Calculated properties

wurtzite-type Al0.75Sc0.25N with charge-balanced vacancy concentrations of 2.08% on the cation sublattice and 2.08% on the N sublattice, stress-free, one quasi-random Al35Sc12N47 cell | r2SCAN+rVV10 | Bader charge of Al (average): 2.49 e | Bader charge of Sc (average): 1.88 e | Bader charge of N (average): -2.34 e
c-indium oxide, interstitial oxygen (O_i), charge +2, C1 symmetry, local vibrational mode: the 2nd highest of 2, an asymmetric O-O-O stretch | RPBE at r2SCAN's lattice (remark: its lab check passed, but had no case like this) | harmonic vibrational wavenumber: 710 1/cm